{"formula": "glassy InGaZnO4", "case": "Ga atom (bonded to 4 O at 1.79 to 1.90 Å), no defects, quench #3", "xc": "HSE06 on r2SCAN geometries", "remark": "such values missed their lab check; a learned potential made the glass", "gallium-71 quadrupolar coupling C_Q [MHz]": -14.9}